DFT results

orthorhombic ScTi2N3 in Immm, (103) surface plane by r2SCAN → surface energy γ 1.45 J m⁻²
cubic La3ThH8 in Pm-3m, (221) surface plane by r2SCAN → surface energy γ 0.97 J m⁻²
D88 Zr5Si3, (10-10) surface plane by r2SCAN → surface energy γ 2.16 J m⁻²
tetragonal In2GeSe in I-42d, (102) surface plane by r2SCAN → surface energy γ 0.53 J m⁻²
orthorhombic Co3Ga2Ge2 in Immm, (100) surface plane by r2SCAN → surface energy γ 1.29 J m⁻²
tetragonal TlInSe2 in I4/mcm, (110) surface plane by r2SCAN+rVV10 (remark: may be polar) → surface energy γ 0.72 J m⁻²
monoclinic Rh4InAs3 in Pm, (11-1) surface plane by r2SCAN → surface energy γ 1.33 J m⁻²
orthorhombic Nb6Sn5 in Immm, (015) surface plane by r2SCAN (remark: perhaps lowered by a distortion) → surface energy γ 1.61 J m⁻²
tetragonal Mg30NbVO32 in P4/mmm, (100) surface plane by r2SCAN+U → surface energy γ 1.03 J m⁻²
tetragonal CuZn2GaTe4 in I-42m, (102) surface plane by r2SCAN → surface energy γ 0.36 J m⁻²
ZrCr2 in Cmcm, (112) surface by r2SCAN → surface energy γ 2.03 J m⁻²
MnCo4Ge6 in I-42m, (111) surface by r2SCAN → surface energy γ 1.43 J m⁻²
Pr5Co19B6 in P6/mmm, (0001) surface by r2SCAN → surface energy γ 1.88 J m⁻²
InAsSe in Pnma, (001) surface by r2SCAN+rVV10 → surface energy γ 0.19 J m⁻²
rhombohedral RaSrNI in R-3m, (0001) surface plane by r2SCAN+rVV10 → surface energy γ 0.53 J m⁻²
ZnSc2O4 spinel, (100) surface plane by r2SCAN → surface energy γ 1.25 J m⁻²